Computed values

r2SCAN meta-GGA gives B2 CoFe (Pm-3m) (remark: doubtful: it includes the strain energy of another functional's geometry) a ΔE relative to P21/m of -101.5 meV atom⁻¹. MACE-MPA-0 (machine-learned potential) gives MgCuO2 (Cmme) a ΔE relative to P21/m of -43.53 meV atom⁻¹. GGA-PBE predicts that the magnesium antimonide MgSb2 (I4/mmm, no. 139) (remark: doubtful: it includes the strain energy of another functional's geometry) has a ΔE relative to P21/m of 73.05 meV atom⁻¹. r²SCAN+rVV10 gives AsP2 (C2/m, no. 12) (remark: doubtful: it includes the strain energy of another functional's geometry) a ΔE relative to P21/m of -46.00 meV atom⁻¹.